Calculated properties

According to r²SCAN, Am1 Ca1 O6 Sr2 (space group P2_1/c, No. 14) has a formation energy of -2.88 eV/atom. According to r²SCAN, As2 Pd1 U1 (space group P4/nmm, No. 129) has a band centre from the Fermi level (filled shells, As 4s) of -10.93 eV, an electrons per atom (filled shells, As 4p) of 3.3 and a band centre from the Fermi level (filled shells, As 4p) of -3.20 eV.